DFT results

1. Mg6Sn2Ge [Immm, No. 71]: r²SCAN electron mass (along a) 0.16 m_e, electron mass (along b) 0.42 m_e, electron mass (along c) 0.50 m_e
2. Li4SnRuO6 [C2, No. 5]: r²SCAN electron mass (along b) 3.1 m_e, electron mass (at 3° from a) 5.8 m_e, electron mass (at 3° from the normal to the ab plane) 13 m_e
3. ordered Cs1.5Rb0.5KBi [P3m1, No. 156]: r²SCAN+rVV10 electron mass (in the ab plane) 0.17 m_e, electron mass (along c) 0.15 m_e
4. Ba3Gd4O9 [R3, No. 146]: r²SCAN electron mass (in the ab plane) 0.89 m_e, electron mass (along c) 0.59 m_e